Relaxed structures from a DFT study of Cl on C's site in SiC (P63mc); 4H polytype

They can include metastable forms, forms that only their symmetry keeps from distorting, and reference structures, such as a clean host or a free molecule. Many lattices were held, and may come from another functional. Learned potentials proposed many of the starting structures, and made any amorphous part.

A supercell with the defect (47 C, 1 Cl and 48 Si atoms, charge +2, net moment 1 μB), relaxed in r2SCAN:
96
Lattice="9.2337 5.3311 0 -9.2337 5.3311 0 0 5.3311 10.0772" pbc="T T T"
Si 1.542 2.669 0.011
Si -6.112 5.317 0.006
Si 3.035 5.317 0.007
Si -3.072 5.361 0.014
Si -0.005 5.361 0.013
Si -4.647 7.968 0.006
Si -1.539 7.991 0.011
Si 1.571 7.97 0.006
Si 4.613 8 0.012
Si 5.847 5.151 0.126
Si 0.306 10.485 0.124
Si -1.538 3.229 0.204
C -1.54 2.659 1.941
C 1.537 2.664 1.891
C -6.154 5.329 1.892
C -3.094 5.344 1.903
C 0.014 5.344 1.901
C 3.075 5.328 1.892
C 6.143 5.324 1.913
C -4.625 7.995 1.892
C -1.539 7.996 1.891
C 1.546 7.996 1.892
C 4.617 7.994 1.891
C 0.012 10.655 1.912
Si 0.012 1.783 2.533
Si -4.618 4.444 2.523
Si 1.541 4.444 2.523
Si -1.539 4.475 2.521
Si -6.157 7.101 2.528
Si -3.088 7.111 2.522
Si 0.011 7.112 2.522
Si 3.079 7.101 2.528
Si 6.144 7.115 2.535
Si -1.538 9.76 2.521
Si 4.585 4.424 2.552
Si 1.571 9.756 2.552
C 1.55 4.434 4.411
C -1.538 4.45 4.416
C -6.155 7.103 4.417
C -3.079 7.113 4.412
C 0.003 7.113 4.412
C 3.078 7.103 4.417
C 6.154 7.108 4.417
C -4.618 9.77 4.427
C -1.538 9.789 4.402
C 1.542 9.77 4.427
C 4.608 9.765 4.411
C 0.003 12.439 4.417
Si -3.095 5.325 4.992
Si 0.019 5.325 4.992
Si 3.079 5.331 5.041
Si -7.69 7.993 5.038
Si -4.622 7.994 5.039
Si -1.539 8.019 4.993
Si 1.544 7.994 5.039
Si 4.613 7.993 5.038
Si 7.695 8 5.03
Si -3.08 10.668 5.038
Si 0.003 10.668 5.038
Si 3.078 10.662 5.042
C 0.017 5.323 6.905
C -4.619 7.993 6.929
C -1.54 8.015 6.904
C 1.54 7.993 6.928
C 4.615 7.996 6.926
C -6.155 10.659 6.928
C -3.076 10.662 6.923
C -0.002 10.662 6.923
C 3.076 10.659 6.928
C 6.138 10.655 6.905
C -1.539 13.331 6.925
C 1.541 13.327 6.926
Si -1.54 6.22 7.193
Si 1.553 6.224 7.544
Si -3.093 8.893 7.545
Si 0.012 8.894 7.544
Si 6.151 8.872 7.54
Si 4.601 11.555 7.544
Si 0.004 14.203 7.541
Si -6.157 8.885 7.556
Si 3.077 8.885 7.556
Si -4.616 11.551 7.552
Si -1.54 11.554 7.552
Si 1.536 11.551 7.552
C 1.564 6.22 9.448
C -3.118 8.906 9.434
C 0.04 8.908 9.432
C 6.142 8.86 9.447
C -4.615 11.554 9.447
C -1.539 11.574 9.443
C 1.536 11.556 9.448
C 4.589 11.551 9.449
C 0.013 14.193 9.447
Cl -1.542 6.229 9.456
C -6.149 8.882 9.452
C 3.069 8.881 9.452

A supercell with the defect (47 C, 1 Cl and 48 Si atoms, charge +2, net moment 1 μB), relaxed in HSE06:
96
Lattice="9.2337 5.3311 0 -9.2337 5.3311 0 0 5.3311 10.0772" pbc="T T T"
Si 1.542 2.67 0.011
Si -6.113 5.317 0.006
Si 3.036 5.318 0.006
Si -3.076 5.363 0.012
Si -0.001 5.364 0.011
Si -4.648 7.969 0.005
Si -1.539 7.99 0.011
Si 1.571 7.971 0.005
Si 4.613 8.001 0.012
Si 5.843 5.148 0.128
Si 0.309 10.483 0.126
Si -1.538 3.22 0.2
C -1.541 2.662 1.941
C 1.538 2.664 1.891
C -6.154 5.329 1.891
C -3.092 5.343 1.901
C 0.012 5.343 1.9
C 3.075 5.328 1.892
C 6.142 5.324 1.915
C -4.625 7.995 1.892
C -1.539 7.996 1.891
C 1.545 7.996 1.892
C 4.616 7.994 1.891
C 0.012 10.655 1.914
Si 0.012 1.784 2.533
Si -4.618 4.444 2.522
Si 1.541 4.444 2.522
Si -1.539 4.476 2.527
Si -6.157 7.101 2.528
Si -3.088 7.11 2.522
Si 0.011 7.111 2.522
Si 3.078 7.101 2.527
Si 6.144 7.115 2.535
Si -1.538 9.761 2.522
Si 4.585 4.424 2.552
Si 1.57 9.756 2.553
C 1.55 4.434 4.41
C -1.538 4.451 4.419
C -6.155 7.103 4.417
C -3.079 7.113 4.412
C 0.003 7.113 4.412
C 3.078 7.103 4.417
C 6.154 7.109 4.417
C -4.618 9.77 4.428
C -1.538 9.789 4.403
C 1.542 9.77 4.428
C 4.607 9.765 4.41
C 0.003 12.44 4.417
Si -3.097 5.325 4.992
Si 0.02 5.324 4.992
Si 3.079 5.331 5.041
Si -7.69 7.993 5.037
Si -4.622 7.994 5.039
Si -1.539 8.019 4.992
Si 1.544 7.994 5.039
Si 4.613 7.993 5.038
Si 7.695 8 5.031
Si -3.08 10.668 5.038
Si 0.003 10.668 5.038
Si 3.078 10.662 5.041
C 0.018 5.322 6.905
C -4.619 7.994 6.929
C -1.539 8.015 6.904
C 1.54 7.994 6.929
C 4.614 7.996 6.926
C -6.155 10.659 6.928
C -3.076 10.663 6.924
C -0.002 10.663 6.923
C 3.077 10.659 6.928
C 6.137 10.654 6.905
C -1.539 13.331 6.926
C 1.541 13.327 6.926
Si -1.54 6.219 7.19
Si 1.554 6.224 7.544
Si -3.092 8.893 7.545
Si 0.012 8.894 7.545
Si 6.15 8.871 7.54
Si 4.6 11.555 7.544
Si 0.004 14.203 7.541
Si -6.157 8.885 7.555
Si 3.077 8.885 7.555
Si -4.617 11.551 7.551
Si -1.54 11.554 7.552
Si 1.537 11.552 7.552
C 1.564 6.221 9.448
C -3.116 8.908 9.436
C 0.039 8.911 9.434
C 6.141 8.858 9.447
C -4.617 11.555 9.446
C -1.539 11.571 9.445
C 1.538 11.558 9.447
C 4.589 11.552 9.449
C 0.013 14.192 9.447
Cl -1.543 6.224 9.456
C -6.149 8.883 9.452
C 3.069 8.882 9.452

A supercell with the defect (47 C, 1 Cl and 48 Si atoms, charge +2, net moment 1 μB), relaxed in PBEsol:
96
Lattice="9.2337 5.3311 0 -9.2337 5.3311 0 0 5.3311 10.0772" pbc="T T T"
Si 1.546 2.672 0.012
Si -6.12 5.317 0.008
Si 3.043 5.319 0.01
Si -3.084 5.37 0.009
Si 0.008 5.37 0.007
Si -4.646 7.975 0.008
Si -1.54 7.99 0.011
Si 1.571 7.976 0.007
Si 4.609 8.002 0.013
Si 5.797 5.121 0.149
Si 0.348 10.462 0.145
Si -1.536 3.1 0.152
C -1.541 2.672 1.927
C 1.539 2.665 1.892
C -6.152 5.332 1.893
C -3.084 5.339 1.895
C 0.004 5.339 1.894
C 3.072 5.332 1.894
C 6.147 5.331 1.925
C -4.624 7.994 1.893
C -1.54 7.999 1.892
C 1.543 7.995 1.893
C 4.615 7.997 1.892
C 0.008 10.66 1.924
Si 0.013 1.784 2.533
Si -4.617 4.446 2.521
Si 1.54 4.446 2.52
Si 4.586 4.427 2.547
Si -1.54 4.478 2.537
Si -6.155 7.102 2.53
Si -3.086 7.111 2.52
Si 0.008 7.112 2.522
Si 3.076 7.102 2.528
Si 6.142 7.117 2.536
Si -1.538 9.767 2.524
Si 1.569 9.758 2.548
C -1.537 4.448 4.42
C 1.55 4.435 4.409
C -6.156 7.104 4.418
C -3.079 7.113 4.412
C 0.002 7.112 4.412
C 3.079 7.105 4.417
C 6.155 7.111 4.417
C -4.618 9.77 4.427
C -1.537 9.789 4.405
C 1.543 9.77 4.427
C 4.608 9.767 4.409
C 0.002 12.442 4.415
Si -3.097 5.327 4.995
Si 0.021 5.326 4.995
Si 3.08 5.332 5.039
Si -7.69 7.994 5.037
Si -4.621 7.996 5.038
Si -1.539 8.019 4.992
Si 1.545 7.996 5.038
Si 4.613 7.995 5.038
Si 7.695 7.997 5.034
Si -3.081 10.668 5.036
Si 0.004 10.669 5.036
Si 3.078 10.663 5.04
C 0.02 5.322 6.907
C -4.618 7.997 6.929
C -1.539 8.021 6.906
C 1.539 7.997 6.929
C 4.614 7.998 6.925
C -6.156 10.661 6.926
C -3.077 10.666 6.924
C -0.001 10.666 6.923
C 3.077 10.661 6.927
C 6.135 10.654 6.907
C -1.539 13.33 6.925
C 1.541 13.329 6.925
Si -1.539 6.223 7.192
Si 1.554 6.227 7.545
Si -3.092 8.898 7.543
Si 0.012 8.899 7.541
Si 6.152 8.872 7.541
Si 4.6 11.558 7.546
Si 0.003 14.203 7.542
Si -6.157 8.887 7.554
Si 3.077 8.887 7.555
Si -4.619 11.554 7.55
Si -1.54 11.554 7.553
Si 1.538 11.554 7.551
C 1.57 6.231 9.444
C -6.148 8.884 9.449
C -3.106 8.911 9.442
C 0.03 8.914 9.44
C 6.148 8.85 9.441
C -4.62 11.554 9.446
C -1.539 11.562 9.45
C 1.538 11.556 9.446
C 4.584 11.563 9.445
C 0.008 14.186 9.443
Cl -1.544 6.227 9.463
C 3.07 8.884 9.45

A supercell with the defect (47 C, 1 Cl and 48 Si atoms, charge +2, net moment 1 μB), relaxed in RPBE:
96
Lattice="9.2337 5.3311 0 -9.2337 5.3311 0 0 5.3311 10.0772" pbc="T T T"
Si 1.546 2.671 0.012
Si -6.12 5.317 0.008
Si 3.043 5.319 0.01
Si -3.083 5.37 0.009
Si 0.007 5.369 0.007
Si -4.646 7.975 0.008
Si -1.54 7.99 0.011
Si 1.571 7.976 0.007
Si 4.609 8.002 0.013
Si 5.793 5.119 0.15
Si 0.349 10.461 0.145
Si -1.536 3.111 0.156
C -1.541 2.671 1.928
C 1.539 2.665 1.892
C -6.152 5.332 1.893
C -3.085 5.339 1.896
C 0.005 5.34 1.895
C 3.072 5.332 1.894
C 6.147 5.331 1.926
C -4.624 7.993 1.894
C -1.54 7.999 1.892
C 1.543 7.994 1.893
C 4.615 7.996 1.892
C 0.008 10.66 1.924
Si 0.013 1.784 2.533
Si -4.617 4.446 2.521
Si 1.54 4.446 2.521
Si 4.587 4.427 2.547
Si -1.54 4.477 2.535
Si -6.155 7.102 2.53
Si -3.086 7.111 2.52
Si 0.008 7.112 2.522
Si 3.076 7.102 2.529
Si 6.142 7.117 2.536
Si -1.538 9.767 2.524
Si 1.569 9.758 2.548
C -1.538 4.448 4.42
C 1.55 4.435 4.409
C -6.156 7.104 4.418
C -3.079 7.113 4.412
C 0.002 7.112 4.412
C 3.079 7.105 4.417
C 6.155 7.111 4.417
C -4.619 9.77 4.427
C -1.538 9.789 4.406
C 1.543 9.771 4.427
C 4.608 9.767 4.409
C 0.002 12.442 4.415
Si -3.097 5.327 4.995
Si 0.02 5.326 4.995
Si 3.08 5.332 5.039
Si -7.69 7.994 5.037
Si -4.622 7.996 5.037
Si -1.539 8.019 4.992
Si 1.545 7.996 5.038
Si 4.613 7.995 5.038
Si 7.695 7.997 5.033
Si -3.081 10.668 5.036
Si 0.004 10.668 5.036
Si 3.077 10.663 5.04
C 0.02 5.322 6.907
C -4.618 7.997 6.929
C -1.539 8.021 6.906
C 1.539 7.996 6.929
C 4.614 7.998 6.925
C -6.155 10.661 6.926
C -3.077 10.666 6.924
C -0.001 10.666 6.923
C 3.077 10.661 6.927
C 6.135 10.654 6.908
C -1.539 13.33 6.925
C 1.541 13.329 6.925
Si -1.539 6.223 7.192
Si 1.555 6.227 7.545
Si -3.092 8.898 7.542
Si 0.013 8.898 7.541
Si 6.152 8.872 7.541
Si 4.6 11.558 7.545
Si 0.003 14.203 7.541
Si -6.157 8.887 7.554
Si 3.077 8.887 7.555
Si -4.618 11.553 7.551
Si -1.54 11.554 7.553
Si 1.538 11.554 7.551
C 1.57 6.231 9.443
C -6.148 8.884 9.449
C -3.108 8.91 9.441
C 0.032 8.913 9.438
C 3.069 8.883 9.45
C 6.148 8.851 9.44
C -4.619 11.554 9.446
C -1.539 11.563 9.449
C 1.538 11.556 9.446
C 4.584 11.564 9.444
C 0.007 14.186 9.442
Cl -1.544 6.227 9.463
